transition-state theory on HSE06-D3(BJ)//r2SCAN+rVV10 gives the reaction Mo(CO)6 → MoC6O6(NH2)* (in which the surface's Si-N bond parts, with what it took from the surface in brackets) at a full inhibitor layer of benzotriazole (bound by benzotriazole + NH2* → C6H4N3* + NH3; 3.4 per nm²), less one molecule per cell, on amorphous Si3N4 with 4.3×10¹⁴ cm⁻² NH2 and 4.3×10¹⁴ cm⁻² NH (1.16 nm² cell, gas at 10 Pa) (remark: not checked against measurements; from a constrained structure, not a true saddle; its edge-sharing tetrahedra may be unusually reactive; one patch of a glass that a learned potential made; the final products' energy is unknown; the slab has a lower form; with estimated vibrations) a log10 of the net rate per site in s⁻¹ at 150 °C, ignoring competing reactions of -37.0, a log10 of the net rate per site in s⁻¹ at 250 °C, ignoring competing reactions of -30.0 and a log10 of the net rate per site in s⁻¹ at 350 °C, ignoring competing reactions of -25.2.
transition-state theory on rev-vdW-DF2//r2SCAN+rVV10 gives the reaction [C2H5O]* + Hf(OtBu)4 → OtBu* + [C2H5O]Hf(OtBu)3 (Hf(OtBu)4 = tetrakis(tert-butoxo)hafnium) at a full inhibitor layer of ethanol (bound by EtOH + OH* → C2H5O* + H2O; 5.9 per nm²) on amorphous HfO2 with 6.7 OH/nm² (1.19 nm² cell, gas at 10 Pa) (remark: not checked against measurements; crowded by its periodic images; from a constrained structure, not a true saddle; in the adsorbed product the ligand only bridges to the surface; one patch of a glass that a learned potential made; the constraint may raise the top; the separated products may be too high; with estimated vibrations) a log10 of the net rate per site in s⁻¹ at 150 °C, ignoring competing reactions of -34.7, a log10 of the net rate per site in s⁻¹ at 250 °C, ignoring competing reactions of -29.6 and a log10 of the net rate per site in s⁻¹ at 350 °C, ignoring competing reactions of -26.2.
transition-state theory on optB88-vdW//r2SCAN+rVV10 gives the reaction Mo(CO)6 → Mo(CO)5* + CO at a full inhibitor layer of trimethoxy(propyl)silane (bound by Si(nPr)(OMe)3 + H* → SiC5H13O2* + CH4O; 2.8 per nm²), less one molecule per cell, on amorphous SiO2 with 4.1 OH/nm² (1.45 nm² cell, gas at 10 Pa) (remark: not checked against measurements; one patch of a glass that a learned potential made; the slab has a lower form; with estimated vibrations) a log10 of the net rate per site in s⁻¹ at 150 °C, ignoring competing reactions of -4.5, a log10 of the net rate per site in s⁻¹ at 250 °C, ignoring competing reactions of -3.8 and a log10 of the net rate per site in s⁻¹ at 350 °C, ignoring competing reactions of -3.3.
transition-state theory on optB88-vdW//r2SCAN+rVV10 gives the reaction MoCl5 → MoCl5* (between the inhibitors) at a full inhibitor layer of butanethiol (bound by BuSH → C4H9S* + ½ H2; 5.7 per nm²), less one molecule per cell, on clean (0001) surface of ruthenium (1.57 nm² cell, gas at 10 Pa) (remark: not checked against measurements; from a constrained structure, not a true saddle; the adsorbed precursor is ionized, so this holds only at about one per cell; the inhibitors move aside, over an unknown barrier; the top may be a constrained point on the way into the layer; with estimated vibrations) a log10 of the net rate per site in s⁻¹ at 250 °C, ignoring competing reactions of 4.1, a log10 of the net rate per site in s⁻¹ at 400 °C, ignoring competing reactions of 4.1 and a log10 of the net rate per site in s⁻¹ at 550 °C, ignoring competing reactions of 3.1.
transition-state theory on rev-vdW-DF2//r2SCAN+rVV10 gives the reaction O-H* + Mo(MeCp)(CO)2(NO) → O-Mo(CO)2(NO)* + MeCpH (Mo(MeCp)(CO)2(NO) = dicarbonyl(methylcyclopentadienyl)(nitrosyl)molybdenum) at a full inhibitor layer of aniline (bound by aniline + OH* → C6H6N* + H2O; 4.5 per nm²) on amorphous Al2O3 with 7.2 OH per nm² (1.11 nm² cell, gas at 10 Pa) (remark: not checked against measurements; from a constrained structure, not a true saddle; one patch of a glass that a learned potential made; the final products' energy is unknown; the slab has a lower form; with estimated vibrations) a log10 of the net rate per site in s⁻¹ at 150 °C, ignoring competing reactions of -87.9, a log10 of the net rate per site in s⁻¹ at 250 °C, ignoring competing reactions of -71.6 and a log10 of the net rate per site in s⁻¹ at 350 °C, ignoring competing reactions of -60.4.
transition-state theory on rev-vdW-DF2//r2SCAN+rVV10 predicts that the reaction MoO2Cl2 → MoO2Cl* + Cl* at a full inhibitor layer of dichlorodimethylsilane (bound by SiMe2Cl2 → SiC2H6* + 2 Cl*; 2.0 per nm²), less one molecule per cell, on clean (110) surface of tungsten (1.48 nm² cell, gas at 10 Pa) (remark: not checked against measurements; the product can fall back, so it assumes a further step that takes 1 s; with estimated vibrations) has a log10 of the net rate per site in s⁻¹ at 250 °C, ignoring competing reactions of -2.8, a log10 of the net rate per site in s⁻¹ at 400 °C, ignoring competing reactions of -2.2 and a log10 of the net rate per site in s⁻¹ at 550 °C, ignoring competing reactions of -1.8.
transition-state theory on rev-vdW-DF2//r2SCAN+rVV10 gives the reaction [C4H9O3P]H* + MoOCl4 → [C4H9O3P]MoOCl3* + HCl at a full inhibitor layer of butylphosphonic acid (bound by BuPO3H2 → PC4H10O3* + ½ H2; 5.9 per nm²) on clean (110) surface of molybdenum (1.54 nm² cell, gas at 10 Pa) (remark: not checked against measurements; each molecule is taken to wait as the bound ion; from a constrained structure, not a true saddle; its electronic state is in doubt; the adsorbed precursor is ionized, so this holds only at about one per cell; the final products' energy is unknown; with estimated vibrations) a log10 of the net rate per site in s⁻¹ at 250 °C, ignoring competing reactions of -37.2, a log10 of the net rate per site in s⁻¹ at 400 °C, ignoring competing reactions of -27.6 and a log10 of the net rate per site in s⁻¹ at 550 °C, ignoring competing reactions of -22.6.